Computed values

Si at a subsurface interstitial site of Al-terminated Al3Ti(110), 1.4 Si/nm², most stable site at depth ≤ 2.15 Å
functional: rev-vdW-DF2
remark: this method missed its lab check on pure metals; metastable, as a structure with a displaced host atom lies over 1 eV lower; reference state: metastable, as a structure with a displaced host atom lies lower
energy referenced to silicon adsorbed on the surface: 1.44 eV